DFT results

GaN, point defect Li_Ga, charge +1, spin 3/2, about Cs symmetry, nucleus: Ga with 4 N at 1.93 to 1.95 Å, 1.95 Å from the atom with the most spin, mean of 2 alike by DD-PBE0 on HSE06 geometries (remark: a lower, rearranged state exists; the ground state is unsure; the isotropic part lacks core polarization) → ⁶⁹Ga isotropic hyperfine coupling -37.8 MHz, b(⁶⁹Ga) (axial hf term, A∥ = a + 2b) 1.20 MHz
monoclinic ZnGaInO₄ (P2/m), point defect V_In, Ga and Zn ordered in rows, charge -1, spin 1, on the In site with 6 O at a mean 2.19 Å, about C2h symmetry, nucleus: Ga with 5 O at 1.86 to 2.21 Å, 3.97 Å from the atom with the most spin, mean of 4 alike by DD-PBE0 on HSE06 geometries (remark: this charge is never the stable one; the isotropic part lacks core polarization) → ⁶⁹Ga isotropic hyperfine coupling -1.80 MHz, b(⁶⁹Ga) (axial hf term, A∥ = a + 2b) 0.15 MHz
Si, (Ga_Si + Ga_Si) complex, charge -1, spin 1/2, about D3d symmetry, nucleus: Ga with 3 Si at 2.38 Å and 1 Ga at 2.59 Å, part of the defect and with the most spin, mean of 2 alike by PBEsol on HSE06 geometries (remark: the isotropic part lacks core polarization) → ⁶⁹Ga isotropic hyperfine coupling 49.1 MHz, b(⁶⁹Ga) (axial hf term, A∥ = a + 2b) 62.5 MHz
zinc-blende GaP (F-43m), vacancy of Ga, charge -2, spin 1/2, about C3v symmetry, nucleus: Ga with 4 P at 2.33 to 2.40 Å, 5.8 Å from the atom with the most spin, mean of 3 alike by PBEsol on HSE06 geometries (remark: the isotropic part lacks core polarization) → ⁶⁹Ga isotropic hyperfine coupling 27.6 MHz, b(⁶⁹Ga) (axial hf term, A∥ = a + 2b) 4.16 MHz